{"formula": "ScTiSnN", "sg": "P3̄m1, no. 164", "xc": "r2SCAN+SOC", "volume [A^3/atom]": 15.7}
{"formula": "LaCoP", "sg": "I4₁md, no. 109", "case": "-0.8% biaxial strain in the (001) plane", "xc": "r2SCAN meta-GGA", "volume [A^3/atom]": 18.6}
{"formula": "Ca₂SnSe₃", "sg": "P3̄m1, no. 164", "xc": "DFT (PBEsol)", "remark": "doubtful: it relaxed to a cell whose proportions differ from the given one's by over 8%", "volume [A^3/atom]": 25.9}
{"formula": "Hf₂Rh", "sg": "P3̄m1, no. 164", "xc": "MS1", "volume [A^3/atom]": 17.9}